Computed values

crystal & space group & case & functional & remark & mean threshold displacement energy (for any lasting damage, over 6 random directions) [eV] & lowest threshold displacement energy (for any lasting damage, of 10 directions tried) [eV] & mean threshold displacement energy (for a Frenkel pair, not necessarily of the struck atom, over 6 random directions) [eV] & lowest threshold displacement energy (for a Frenkel pair, not necessarily of the struck atom, of 10 directions tried) [eV] \\
\hline
C & No. 227 & C knock-on, bonded to 4 C, 184-atom cell at 0 K & r2SCAN molecular dynamics & not checked against measurements & 39.5 & 26.0 & 45.6 & 31.1 \\